DFT results

inward hopping of F atoms at the Ti<sub>5</sub>Si<sub>3</sub>(0001) surface with Si/Ti termination (F areal density 2.1 nm⁻², initial state: most stable surface site, final state: most stable subsurface site no deeper than 2.15 Å) was studied in RPBE + harmonic transition-state theory on rescaled rev-vdW-DF2 geometries and vibrations (remark: not checked against measurements; not fully relaxed), where its decadic logarithm of the 200 °C rate coefficient in s⁻¹ equals -9.0, its decadic logarithm of the 300 °C rate coefficient in s⁻¹ equals -5.2 and its decadic logarithm of the 400 °C rate coefficient in s⁻¹ equals -2.6.
inward transport of carbon atoms at the (0001)-oriented titanium surface (1.9 C/nm², most stable site at depth ≤ 2.15 Å → most stable site at 2.15–4.3 Å depth) was studied in RPBE + harmonic transition-state theory on rescaled rev-vdW-DF2 geometries and vibrations (remark: the same calculation in rev-vdW-DF2 missed its lab check; magnetic, but relaxed without spin; a whole plane shifted sideways, so it may depend on the slab's size), where its decadic logarithm of the 200 °C rate coefficient in s⁻¹ equals -1.9, its decadic logarithm of the 300 °C rate coefficient in s⁻¹ equals 0.7 and its decadic logarithm of the 400 °C rate coefficient in s⁻¹ equals 2.6.
inward diffusion of N at the ferromagnetic Co(0001) surface (4.2 N/nm² adlayer (2/cell), weakest-bound atom, subsurface ≤ 2.15 Å deep → 2.15–4.3 Å deep, most stable site of each range, rest on the surface) was studied in r2SCAN+rVV10 + harmonic transition-state theory on rescaled rev-vdW-DF2 geometries and vibrations (remark: not checked against measurements), where its decadic logarithm of the 200 °C rate coefficient in s⁻¹ equals -4.1, its decadic logarithm of the 300 °C rate coefficient in s⁻¹ equals -1.1 and its decadic logarithm of the 400 °C rate coefficient in s⁻¹ equals 1.0.
Within RPBE + harmonic transition-state theory on rescaled rev-vdW-DF2 geometries and vibrations, O diffusing outward at the Al-terminated γ-phase TiAl(110) surface (indices of the four-atom cell, the most weakly bound atom of an adsorbed layer of 10.2 O atoms/nm² (7 per cell), with the others left on the surface, from its most stable site up to 2.15 Å deep to that on the surface) (remark: not checked against measurements; metastable, as a structure with another adatom moved lies lower; a lower minimum on the inner side makes the barrier from there higher; the saddle leads to a state with another adatom moved) is found to have a decadic logarithm of the 200 °C rate coefficient in s⁻¹ of 7.0, a decadic logarithm of the 300 °C rate coefficient in s⁻¹ of 8.0 and a decadic logarithm of the 400 °C rate coefficient in s⁻¹ of 8.8.
Within RPBE + harmonic transition-state theory on rescaled rev-vdW-DF2 geometries and vibrations, O in-diffusion at the Mo/Si-terminated tetragonal MoSi<sub>2</sub>(110) surface (1.9 O/nm², most stable site at depth ≤ 2.15 Å → most stable site at 2.15–4.3 Å depth) (remark: not checked against measurements; a host atom moved far off its site) is found to have a decadic logarithm of the 200 °C rate coefficient in s⁻¹ of -13.0, a decadic logarithm of the 300 °C rate coefficient in s⁻¹ of -8.5 and a decadic logarithm of the 400 °C rate coefficient in s⁻¹ of -5.4.
inward diffusion of C at the Sc-terminated ScSi(010) surface (axes c < a < b, 1.7 C atoms/nm², from its most stable site on the surface to that up to 2.15 Å deep) was studied in RPBE + harmonic transition-state theory on rescaled rev-vdW-DF2 geometries and vibrations (remark: not checked against measurements; run without spin, though it may be magnetic), where its decadic logarithm of the 200 °C rate coefficient in s⁻¹ equals 4.8, its decadic logarithm of the 300 °C rate coefficient in s⁻¹ equals 6.3 and its decadic logarithm of the 400 °C rate coefficient in s⁻¹ equals 7.3.
Within RPBE + harmonic transition-state theory on rescaled rev-vdW-DF2 geometries and vibrations, outdiffusion of hydrogen at the PtSi(011) surface with Si termination (axes b < a < c, the most weakly bound atom of an adsorbed layer of 10.1 H atoms/nm² (8 per cell), with the others left on the surface, from its most stable site up to 2.37 Å deep to that on the surface, no tunneling) (remark: not checked against measurements) is found to have a decadic logarithm of the 200 °C rate coefficient in s⁻¹ of 9.8, a decadic logarithm of the 300 °C rate coefficient in s⁻¹ of 10.4 and a decadic logarithm of the 400 °C rate coefficient in s⁻¹ of 10.7.
Within transition-state theory on r2SCAN+rVV10, the reaction B-O + CH3OH → B-OCH3 + H-O of one molecule with one B-O bond in BPSG with an atomic ratio B:P:Si = 3:2:14 (modeled as Si<sub>28</sub>B<sub>6</sub>P<sub>4</sub>O<sub>75</sub>) (one representative bond, r = 1.36 Å, attacked atom B (neighbors O ×3), leaving atom O (neighbors B ×1, Si ×1, bond angle 139°)) (remark: not checked against measurements; the glass is a bond-switching model; other bonds change too; may be several orders of magnitude too high; includes the molecule's move from another atom, where it may react more easily; no tunnelling or back reaction) is found to have a log₁₀ of the elementary-step rate constant in s⁻¹ once the molecule has reached the bond, at 25 °C of -13.9.